r2SCAN+rVV10 predicts that Sr-Si co-doped wurtzite GaN with 25% Sr and 25% Si on the cation sites (stress-free, one quasi-random Ga24Sr12Si12N48 cell) has a mean Bader charge of Ga of 1.62 e, a mean Bader charge of Sr of 1.46 e, a mean Bader charge of Si of 3.09 e and a mean Bader charge of N of -1.95 e.
r2SCAN+rVV10 gives Be/Ge co-doped zinc-blende GaN (8.33% Be and 8.33% Ge, as fractions of cation sites) (stress-free, one quasi-random Ga40Be4Ge4N48 cell) a mean Bader charge of Ga of 1.65 e, a mean Bader charge of Ge of 2.05 e, a mean Bader charge of Be of 1.73 e and a mean Bader charge of N of -1.69 e.